## Rb5NaSe3 (P-62m, no. 189)
r2SCAN meta-GGA results
cell volume per atom: 41.0 A^3/atom

## 2H-germanium, biaxial ε_∥ = +2.4%, (10-10) plane
optB86b-vdW results
remark: doubtful: it includes the strain energy of another functional's geometry
E_strain: 5.371 meV/atom